- Na3AlAs2 [Ibam, no. 72], neutral arsenic vacancy (V_As), cell size N_atoms = 48: HSE06+SOC computed HOMO-LUMO gap 0.708 eV, total spin moment per cell 1 μ_B, maximum local spin moment 0.037 μ_B
- Ga5AlP5Sb [Pmm2, no. 25], neutral phosphorus vacancy (V_P) (site 4 of 5), cell size N_atoms = 24: PBEsol computed HOMO-LUMO gap 0.000 eV
- MgAuF5 [P-1, no. 2], magnesium-site indium (In_Mg), 1 out of 4: MS0 computed HOMO-LUMO gap 0.695 eV
- indium antimonide-I: HSE06+SOC computed HOMO-LUMO gap 0.153 eV
- InGa5As3Sb3 [Pmm2, no. 25], neutral antimony vacancy (V_Sb) (site 3 of 3), cell size N_atoms = 24: r2SCAN+D3(BJ)-ATM computed HOMO-LUMO gap 0.000 eV
- ordered GaTe0.5S0.5 [Cm, no. 8], neutral antisite gallium on the sulfur sublattice (Ga_S) (site 3 of 3), cell size N_atoms = 36: rMS-RPBEl computed HOMO-LUMO gap 0.000 eV
- SnGe2SSe2 [P1], neutral S-on-Se antisite (site 4 of 4), 36-atom cell: HSE06 (remark: doubtful: the k-points may have missed a band edge, or a crossing of bands) computed HOMO-LUMO gap 0.177 eV
- Pb4Cd2S3Se3 [C2/m, no. 12], neutral hydrogen interstitial defect (H_i), cell size N_atoms = 36: LDA computed HOMO-LUMO gap 0.000 eV
- La3NiInSbS6 [P1, no. 1], long dopant–dopant distance: HSE06 computed HOMO-LUMO gap 0.895 eV
- α-vanadium pentoxide, vanadium-site manganese (Mn_V), 1 out of 8: PBE0 computed HOMO-LUMO gap 3.600 eV, total spin moment per cell 2 μ_B, maximum local spin moment 2.275 μ_B
- delafossite YCuO2 [R-3m, no. 166], oxygen-site silicon (Si_O), x_Si = 6.25%: PBEsol computed HOMO-LUMO gap 0.125 eV
- FeAs4 [C2/m, no. 12], arsenic-site selenium (Se_As) (next to 3 As and 1 Fe), 1 out of 24: PBEsol computed HOMO-LUMO gap 0.000 eV